Relaxed structures from a DFT study of Si on In's site in InAl3P4 (P-43m)

They can include metastable forms and reference structures, such as a clean host or a free molecule. Learned potentials proposed many of the starting structures, and made any amorphous part.

A periodic cell (Al18In5P24Si, charge +1), relaxed in r2SCAN with forces of up to 0.16 eV/Å left:
48
Lattice="-5.5794 -5.5794 5.5794 -5.5794 5.5794 5.5794 -5.5794 0 -11.1589" pbc="T T T"
P -7.073 1.481 -7.012
Al -8.404 -2.825 -5.63
In -5.614 -0.011 -5.554
Al -8.409 2.825 -5.549
P -9.846 -4.259 -4.27
P -7.083 -1.51 -4.137
P -9.711 1.437 -4.132
Al -11.202 -2.83 -2.82
Al -8.377 -0.026 -2.794
Al -2.776 -0.037 -2.765
Al -11.131 2.827 -2.837
Al -5.584 2.764 -2.786
P -7.067 -4.149 -1.5
P -9.709 -1.517 -1.498
P -4.159 -1.454 -1.457
P -7.046 1.429 -1.451
P -12.608 1.487 -1.513
P -9.723 4.134 -1.452
In -11.157 -0.011 -0.062
Al -8.379 -2.829 -0.009
In -5.6 -0.013 0.045
Si -0.012 0.004 -0.008
Al -8.38 2.779 -0.01
P -1.331 -1.31 1.31
P -12.599 -1.455 1.44
P -9.712 1.43 1.433
P -7.036 4.133 1.435
P -9.692 -4.15 1.482
P -7.048 -1.519 1.482
P -4.15 1.488 1.495
Al -13.983 -0.037 2.747
Al -5.554 -2.832 2.803
Al -8.382 -0.026 2.774
Al -2.772 0.038 2.767
Al -11.173 2.764 2.769
Al -5.625 2.828 2.819
P -9.675 -1.508 4.119
P -4.113 -1.448 4.087
P -7.05 1.44 4.111
P -6.912 -4.259 4.254
In -11.15 -0.012 5.534
Al -8.348 2.826 5.532
Al -8.355 -2.824 5.611
In -5.595 -0.009 5.569
P -9.687 1.479 6.99
P -7.069 -1.451 7.056
Al -8.407 0.038 8.374
P -9.845 -1.312 9.832

A periodic cell (Al18In5P24Si, charge -1), relaxed in r2SCAN with forces of up to 0.14 eV/Å left:
48
Lattice="-5.5794 -5.5794 5.5794 -5.5794 5.5794 5.5794 -5.5794 0 -11.1589" pbc="T T T"
P -6.967 -1.356 -9.767
Al -8.337 0.059 -8.371
P -9.649 -1.445 -7.05
P -7.04 1.515 -7.005
In -5.59 0.01 -5.569
Al -8.42 -2.835 -5.522
Al -8.386 2.841 -5.538
P -9.821 -4.22 -4.239
P -7.047 -1.456 -4.122
P -12.622 -1.439 -4.069
P -9.706 1.455 -4.12
Al -11.097 -2.834 -2.831
Al -5.599 -2.792 -2.794
Al -8.363 -0.001 -2.78
Al -13.968 0.055 -2.765
Al -11.132 2.84 -2.808
Al -2.728 -0.048 -2.727
P -7.043 -4.123 -1.46
P -9.686 -1.466 -1.454
P -4.164 -1.454 -1.459
P -12.603 1.509 -1.468
P -9.692 4.154 -1.461
P -15.352 -1.36 -1.376
P -7.032 1.457 -1.449
Al -8.369 -2.807 0.017
In -11.162 0.002 -0.031
In -5.583 -0.005 0.029
Al -8.376 2.799 -0.013
P -7.03 4.128 1.418
P -9.684 -4.149 1.485
P -7.02 -1.496 1.487
P -12.604 -1.428 1.477
P -9.702 1.448 1.452
P -4.152 1.477 1.492
Al -14.006 0.077 2.73
Al -11.142 -2.793 2.79
Al -5.522 -2.816 2.819
Al -8.367 -0.03 2.789
Al -5.631 2.852 2.852
P -9.668 -1.493 4.144
P -7.036 1.41 4.121
P -6.946 -4.187 4.215
Si -6.279 4.886 4.89
Al -8.307 2.857 5.522
Al -8.337 -2.811 5.642
In -11.144 -0.003 5.558
In -5.579 -0.033 5.576
P -9.679 1.475 6.994

A periodic cell (Al36In11P48Si, charge +1), relaxed in r2SCAN:
96
Lattice="5.5794 11.1589 5.5794 5.5794 5.5794 -11.1589 -5.5794 11.1589 -5.5794" pbc="T T T"
Al 0.043 13.982 -13.972
P 1.458 15.293 -12.599
In -0.001 11.176 -11.153
Al 2.79 19.528 -11.163
Al 2.814 8.357 -11.118
Al 2.798 13.954 -11.148
In 0.005 16.757 -11.146
P 4.131 9.726 -9.704
P 1.458 12.629 -9.692
P -1.452 15.293 -9.704
P 4.123 15.301 -9.698
P 1.464 18.208 -9.695
P 4.128 20.862 -9.706
P 7.042 23.764 -9.694
Al 2.814 5.625 -8.391
Al -0.015 8.39 -8.355
Al 5.55 8.354 -8.394
Al 2.789 11.17 -8.36
Al 0.007 13.971 -8.363
Al 5.577 13.958 -8.374
Al 2.785 16.747 -8.356
Al 5.585 19.532 -8.362
Al 2.799 22.327 -8.378
Al -2.814 11.205 -8.346
P 7.031 9.674 -7.064
P 4.138 23.81 -7.075
P 4.124 7.049 -7.03
P 1.455 9.713 -7.033
P -1.451 12.628 -7.035
P 4.122 12.634 -7.038
P 1.451 15.303 -7.012
P 7.024 15.298 -7.03
P 4.111 18.219 -7.03
P 7.057 20.841 -7.016
P 1.462 20.88 -7.035
P 9.83 18.08 -6.906
Al 2.806 2.811 -5.595
In 0.005 5.597 -5.58
Al 2.796 8.392 -5.573
In 0.014 11.178 -5.576
In 5.602 11.178 -5.601
Al -2.814 13.934 -5.61
Al 2.792 13.961 -5.571
Al 8.398 13.985 -5.617
In -0.021 16.756 -5.557
In 5.565 16.759 -5.578
Al 2.774 19.541 -5.565
Al -2.813 8.401 -5.535
P 9.836 15.421 -4.252
P -4.247 12.496 -4.249
P 1.467 7.049 -4.122
P -1.441 9.715 -4.123
P 4.148 9.724 -4.13
P 1.463 12.629 -4.114
P 7.08 12.653 -4.14
P -1.485 15.255 -4.128
P 4.124 15.3 -4.118
P 1.437 18.233 -4.078
P 7.022 18.211 -4.115
P 4.089 20.886 -4.096
Al 0.04 2.776 -2.765
Al -2.777 5.568 -2.778
Al 2.799 5.59 -2.791
Al 0.011 8.376 -2.783
Al 5.587 8.383 -2.787
Al -2.809 11.129 -2.809
Al 2.803 11.168 -2.794
Al -0.005 13.949 -2.789
Al 5.592 13.962 -2.805
Al 2.78 16.748 -2.78
Al -0.038 19.566 -2.759
P 1.456 4.145 -1.45
P -1.461 7.05 -1.462
P 4.121 7.054 -1.457
P 1.461 9.722 -1.457
P -1.485 12.615 -1.484
P 4.128 12.639 -1.468
P 1.453 15.283 -1.452
P 7.062 15.306 -1.49
P -1.464 18.189 -1.464
P 4.084 18.232 -1.443
P 1.33 20.999 -1.323
Si 0.002 0.01 0.002
In 0.002 5.609 0.001
Al 2.784 8.378 -0.003
In 0.001 11.172 0.001
In 5.58 11.178 -0.014
Al 2.795 13.952 0.006
In -0.001 16.739 0
P 4.127 9.718 1.444
P 7.044 12.633 1.441
P 1.465 7.047 1.466
P 1.486 12.618 1.486
P 4.144 15.26 1.478
Al 2.781 5.566 2.782
Al 2.813 11.133 2.813

A periodic cell (Al18In5P24Si, charge +1), relaxed in HSE06:
48
Lattice="-5.5794 -5.5794 5.5794 -5.5794 5.5794 5.5794 -5.5794 0 -11.1589" pbc="T T T"
P -7.067 1.479 -7.011
Al -8.399 -2.82 -5.63
In -5.607 -0.014 -5.56
Al -8.408 2.819 -5.547
P -9.843 -4.253 -4.267
P -7.079 -1.502 -4.139
P -9.711 1.439 -4.128
Al -11.204 -2.824 -2.817
Al -8.378 -0.027 -2.793
Al -2.779 -0.038 -2.77
Al -11.133 2.823 -2.832
Al -5.583 2.765 -2.787
P -7.064 -4.151 -1.496
P -9.712 -1.512 -1.492
P -4.156 -1.457 -1.461
P -7.049 1.432 -1.454
P -12.608 1.482 -1.506
P -9.719 4.13 -1.455
In -11.157 -0.013 -0.052
Al -8.379 -2.828 -0.009
In -5.603 -0.014 0.03
Si -0.014 -0.001 -0.006
Al -8.379 2.778 -0.007
P -1.346 -1.32 1.318
P -12.604 -1.457 1.441
P -9.712 1.431 1.437
P -7.036 4.132 1.437
P -9.695 -4.151 1.478
P -7.047 -1.51 1.475
P -4.153 1.48 1.486
Al -5.556 -2.824 2.799
Al -13.98 -0.037 2.75
Al -8.382 -0.026 2.776
Al -2.777 0.045 2.771
Al -11.177 2.765 2.769
Al -5.625 2.823 2.815
P -9.679 -1.504 4.121
P -4.111 -1.45 4.087
P -7.046 1.438 4.112
P -6.918 -4.254 4.25
In -11.148 -0.013 5.54
Al -8.354 2.818 5.528
Al -8.359 -2.82 5.614
In -5.586 -0.008 5.569
P -9.69 1.479 6.997
P -7.064 -1.448 7.051
Al -8.402 0.041 8.37
P -9.838 -1.318 9.824

A periodic cell (Al18In5P24Si, charge -1), relaxed in HSE06:
48
Lattice="-5.5794 -5.5794 5.5794 -5.5794 5.5794 5.5794 -5.5794 0 -11.1589" pbc="T T T"
P -6.955 -1.35 -9.764
Al -8.336 0.059 -8.371
P -9.644 -1.451 -7.042
P -7.034 1.523 -7.017
In -5.591 0.02 -5.573
Al -8.436 -2.849 -5.503
Al -8.382 2.838 -5.538
P -9.86 -4.255 -4.276
P -7.046 -1.456 -4.13
P -12.615 -1.448 -4.063
P -9.71 1.45 -4.126
Al -11.078 -2.847 -2.847
Al -5.599 -2.788 -2.79
Al -8.363 -0.002 -2.782
Al -13.962 0.052 -2.76
Al -11.13 2.838 -2.806
Al -2.726 -0.037 -2.727
P -7.043 -4.132 -1.463
P -9.694 -1.462 -1.453
P -4.154 -1.451 -1.457
P -12.611 1.518 -1.46
P -9.693 4.165 -1.464
P -15.349 -1.354 -1.364
P -7.031 1.455 -1.447
Al -8.367 -2.805 0.011
In -11.165 0.01 -0.028
In -5.58 -0.007 0.03
Al -8.379 2.802 -0.014
P -7.031 4.127 1.423
P -9.683 -4.145 1.479
P -7.019 -1.497 1.488
P -12.611 -1.416 1.479
P -9.703 1.449 1.456
P -4.152 1.476 1.492
Al -14.024 0.096 2.714
Al -11.147 -2.792 2.785
Al -5.517 -2.816 2.821
Al -8.366 -0.03 2.794
Al -5.625 2.856 2.857
P -9.672 -1.496 4.145
P -7.035 1.417 4.125
P -6.936 -4.186 4.221
Si -6.285 4.876 4.881
Al -8.304 2.86 5.533
Al -8.334 -2.814 5.643
In -11.141 -0.004 5.564
In -5.581 -0.039 5.575
P -9.675 1.47 7

A periodic cell (Al18In5P24Si, net moment 1 μB), relaxed in HSE06:
48
Lattice="-5.5794 -5.5794 5.5794 -5.5794 5.5794 5.5794 -5.5794 0 -11.1589" pbc="T T T"
P -7.062 1.474 -7.006
Al -8.408 -2.829 -5.635
In -5.6 -0.021 -5.558
Al -8.413 2.81 -5.556
P -9.842 -4.245 -4.261
P -7.083 -1.499 -4.142
P -9.706 1.436 -4.124
Al -11.211 -2.834 -2.824
Al -8.371 -0.028 -2.787
Al -2.776 -0.039 -2.766
Al -11.142 2.815 -2.841
Al -5.579 2.776 -2.788
P -7.067 -4.148 -1.497
P -9.714 -1.51 -1.495
P -4.151 -1.463 -1.46
P -7.043 1.435 -1.454
P -12.605 1.482 -1.502
P -9.721 4.125 -1.46
Al -8.379 -2.814 -0.009
In -11.16 -0.022 -0.05
In -5.6 -0.022 0.029
Al -8.379 2.786 -0.008
P -1.344 -1.321 1.317
P -12.609 -1.462 1.443
P -9.717 1.434 1.434
P -7.037 4.127 1.442
P -9.689 -4.149 1.478
P -7.045 -1.509 1.479
P -4.157 1.48 1.486
Al -13.983 -0.038 2.748
Al -5.55 -2.836 2.806
Al -8.388 -0.027 2.769
Al -2.768 0.056 2.762
Al -11.18 2.777 2.768
Al -5.617 2.816 2.823
P -9.675 -1.501 4.123
P -4.108 -1.444 4.083
P -7.052 1.435 4.109
P -6.922 -4.246 4.249
In -11.156 -0.021 5.537
Al -8.346 2.81 5.538
Si -5.591 -5.557 5.572
Al -8.353 -2.829 5.62
In -5.586 0.005 5.569
P -9.697 1.474 6.99
P -7.068 -1.442 7.054
Al -8.411 0.054 8.378
P -9.834 -1.322 9.822

A periodic cell (Al18In5P24Si, charge +1), relaxed in DD-RSH-CAM:
48
Lattice="-5.5794 -5.5794 5.5794 -5.5794 5.5794 5.5794 -5.5794 0 -11.1589" pbc="T T T"
P -7.07 1.482 -7.011
Al -8.401 -2.821 -5.629
In -5.607 -0.014 -5.56
Al -8.408 2.821 -5.546
P -9.845 -4.255 -4.269
P -7.082 -1.505 -4.137
P -9.709 1.44 -4.126
Al -11.204 -2.826 -2.819
Al -8.378 -0.027 -2.793
Al -2.777 -0.037 -2.768
Al -11.133 2.825 -2.834
Al -5.583 2.765 -2.787
P -7.067 -4.15 -1.499
P -9.709 -1.516 -1.496
P -4.154 -1.459 -1.464
P -7.051 1.434 -1.455
P -12.61 1.486 -1.509
P -9.717 4.128 -1.457
In -11.157 -0.013 -0.054
Al -8.379 -2.829 -0.009
In -5.603 -0.014 0.032
Si -0.013 -0.003 -0.008
Al -8.379 2.779 -0.007
P -1.346 -1.318 1.318
P -12.605 -1.457 1.443
P -9.71 1.433 1.439
P -7.038 4.131 1.438
P -9.692 -4.149 1.481
P -7.05 -1.514 1.479
P -4.152 1.484 1.49
Al -13.982 -0.037 2.749
Al -5.556 -2.825 2.801
Al -8.382 -0.026 2.777
Al -2.776 0.046 2.771
Al -11.177 2.765 2.769
Al -5.626 2.824 2.816
P -9.675 -1.508 4.118
P -4.108 -1.453 4.084
P -7.049 1.44 4.111
P -6.916 -4.255 4.253
In -11.147 -0.012 5.538
Al -8.353 2.82 5.528
Al -8.358 -2.821 5.615
In -5.586 -0.009 5.568
P -9.688 1.482 6.998
P -7.067 -1.449 7.054
Al -8.403 0.042 8.371
P -9.836 -1.319 9.823

A periodic cell (Al18In5P24Si, charge -1), relaxed in DD-RSH-CAM:
48
Lattice="-5.5794 -5.5794 5.5794 -5.5794 5.5794 5.5794 -5.5794 0 -11.1589" pbc="T T T"
P -6.953 -1.349 -9.764
Al -8.334 0.059 -8.371
P -9.64 -1.453 -7.045
P -7.036 1.527 -7.018
In -5.592 0.019 -5.573
Al -8.438 -2.85 -5.503
Al -8.382 2.839 -5.537
P -9.867 -4.262 -4.284
P -7.05 -1.46 -4.127
P -12.618 -1.45 -4.06
P -9.709 1.452 -4.125
Al -11.078 -2.849 -2.849
Al -5.598 -2.788 -2.79
Al -8.363 -0.002 -2.782
Al -13.963 0.053 -2.759
Al -11.129 2.839 -2.806
Al -2.724 -0.036 -2.726
P -7.047 -4.13 -1.466
P -9.691 -1.467 -1.458
P -4.15 -1.454 -1.46
P -12.614 1.522 -1.462
P -9.69 4.163 -1.467
P -15.349 -1.353 -1.363
P -7.033 1.457 -1.448
Al -8.367 -2.805 0.012
In -11.165 0.009 -0.03
In -5.58 -0.008 0.031
Al -8.379 2.802 -0.013
P -7.032 4.125 1.427
P -9.681 -4.144 1.482
P -7.021 -1.5 1.491
P -12.614 -1.417 1.482
P -9.701 1.45 1.457
P -4.149 1.478 1.494
Al -14.027 0.096 2.712
Al -11.147 -2.792 2.785
Al -5.516 -2.816 2.822
Al -8.365 -0.029 2.794
Al -5.623 2.856 2.857
P -9.668 -1.499 4.143
P -7.037 1.421 4.124
P -6.934 -4.186 4.223
Si -6.282 4.88 4.885
Al -8.303 2.861 5.535
Al -8.333 -2.814 5.644
In -11.141 -0.004 5.563
In -5.581 -0.04 5.574
P -9.673 1.472 7.001

A periodic cell (Al18In5P24Si, net moment 1 μB), relaxed in DD-RSH-CAM:
48
Lattice="-5.5794 -5.5794 5.5794 -5.5794 5.5794 5.5794 -5.5794 0 -11.1589" pbc="T T T"
P -7.065 1.476 -7.007
Al -8.41 -2.83 -5.634
In -5.6 -0.021 -5.557
Al -8.413 2.812 -5.555
P -9.844 -4.248 -4.263
P -7.087 -1.502 -4.14
P -9.704 1.438 -4.122
Al -11.211 -2.836 -2.825
Al -8.371 -0.028 -2.786
Al -2.775 -0.039 -2.764
Al -11.142 2.817 -2.842
Al -5.579 2.776 -2.788
P -7.07 -4.145 -1.5
P -9.712 -1.514 -1.499
P -4.149 -1.465 -1.461
P -7.044 1.437 -1.455
P -12.607 1.485 -1.505
P -9.719 4.123 -1.463
In -11.159 -0.022 -0.052
Al -8.379 -2.813 -0.009
In -5.6 -0.022 0.031
Al -8.379 2.788 -0.008
P -1.344 -1.32 1.317
P -12.61 -1.462 1.444
P -9.715 1.437 1.436
P -7.038 4.127 1.444
P -9.686 -4.146 1.481
P -7.048 -1.512 1.483
P -4.156 1.483 1.489
Al -13.985 -0.038 2.747
Al -5.551 -2.837 2.808
Al -8.389 -0.027 2.769
Al -2.767 0.056 2.762
Al -11.18 2.778 2.768
Al -5.618 2.817 2.824
P -9.671 -1.504 4.121
P -4.105 -1.447 4.08
P -7.054 1.437 4.107
P -6.92 -4.248 4.251
In -11.155 -0.02 5.535
Al -8.345 2.811 5.538
Si -5.59 -5.561 5.57
Al -8.352 -2.83 5.62
In -5.586 0.004 5.569
P -9.694 1.476 6.991
P -7.071 -1.444 7.057
Al -8.411 0.055 8.378
P -9.833 -1.323 9.821
